crystal  space group  method  formation enthalpy [eV atom⁻¹]
AlBF₂Mg₂O₄  Pnma  DFT (r2SCAN)  -3.2